Task: estimate the TASK on r2SCAN geometries result for AlAs (F-43m) with Ge on 3.12% of the As sites (6.8×10²⁰ cm⁻³) (periodic array of neutral dopants, at the undoped r2SCAN lattice, no spin-orbit coupling) (remark: not checked against measurements).
Answer: mean position of the Ge p level within the valence band, referenced to E_v -0.35 eV, bottom of the Ge p level in the valence band (above the valence band edge) -0.54 eV, upper bound of the Ge p resonance in the valence band relative to the VBM -0.15 eV, filling fraction of the Ge p level lying in the VB 98 % and share on Ge of the Ge p level in the valence band 29 %